Simulation summary

F-43m AlAs containing 6.8×10²⁰ cm⁻³ of Mg_Al defects (3.12% of Al sites), non-SOC calculation, ordered array of neutral impurities, host at its undoped r2SCAN lattice constants / HSE06 on r2SCAN geometries (remark: not checked against measurements) / VBM position above EF 0.135 eV / height of the conduction-band minimum (CBM) above the Fermi energy 2.175 eV
2H-MoTe2 (space group P63/mmc) with Nb replacing 4.17% of the Mo atoms (5.4×10²⁰ cm⁻³), layered crystal in bulk form, neutral dopant superlattice, r2SCAN+rVV10 cell parameters of the undoped host, SOC excluded / LAK on r2SCAN+rVV10 geometries (remark: not checked against measurements; the sampled k-points may miss some valleys) / EV − EF (undoped host with the same number of holes in jellium) 0.121 eV
P-4m2 Si3Ge with 7.5×10²⁰ Be atoms/cm³ occupying 2.08% of the Si positions, ordered alloy, periodic neutral dopants, site beside 2 Si and 2 Ge, undoped r2SCAN lattice, site symmetry mm2, no SOC / r2SCAN (remark: not checked against measurements; another form is close in energy, and other methods may prefer it) / EV − EF (undoped host with the same number of holes in jellium) 0.427 eV
BAs (F-43m) with Ge on 1.56% of the As sites (5.7×10²⁰ cm⁻³), periodic array of neutral dopants, at the undoped r2SCAN lattice, no spin-orbit coupling / LAK on r2SCAN geometries (remark: not checked against measurements) / VBM position above EF 0.241 eV / height of the conduction-band minimum (CBM) above the Fermi energy 1.903 eV
InAlP2 (P-4m2) with C on 6.25% of the P sites (1.4×10²¹ cm⁻³), ordered alloy, periodic array of neutral dopants, at the undoped r2SCAN lattice, no spin-orbit coupling / HSE06 on r2SCAN geometries (remark: not checked against measurements) / distance of the Fermi level below the top of the valence band when as many holes are added to the undoped host's rigid bands 0.306 eV / N(EF) of the undoped host with rigid bands at the same hole concentration 9e+21 per eV per cm³
F-43m SiGe containing 3.7×10²⁰ cm⁻³ of Be_Si defects (1.56% of Si sites), long-range-ordered alloy, regularly spaced neutral dopants, constrained to the pristine r2SCAN cell, no SO coupling / r2SCAN (remark: not checked against measurements) / VBM position above EF 0.270 eV / height of the conduction-band minimum (CBM) above the Fermi energy 0.976 eV
F-43m InP containing 6.1×10²⁰ cm⁻³ of Hg_In defects (3.12% of In sites), periodic dopant array, charge state q = 0, cell fixed to the undoped r2SCAN+rVV10 lattice, no SOC / r2SCAN (remark: not checked against measurements) / VBM position above EF 0.163 eV / height of the conduction-band minimum (CBM) above the Fermi energy 1.158 eV
F-43m CdTe containing 9.0×10²⁰ cm⁻³ of Li_Cd defects (6.25% of Cd sites), periodic dopant array, charge state q = 0, cell fixed to the undoped r2SCAN+rVV10 lattice, no SOC / LAK on r2SCAN geometries (remark: not checked against measurements) / EV − EF (undoped host with the same number of holes in jellium) 0.195 eV
ZnTe (F-43m) with N on 6.25% of the Te sites (1.1×10²¹ cm⁻³), periodic array of neutral dopants, at the undoped r2SCAN+rVV10 lattice, no spin-orbit coupling / HSE06 on r2SCAN geometries (remark: not checked against measurements) / EV − EF (undoped host with the same number of holes in jellium) 0.260 eV
Si (Fd-3m) with Zn on 3.12% of the Si sites (1.5×10²¹ cm⁻³), periodic array of neutral dopants, at the undoped r2SCAN lattice, no spin-orbit coupling / r2SCAN (remark: not checked against measurements) / EV − EF (undoped host with the same number of holes in jellium) 0.597 eV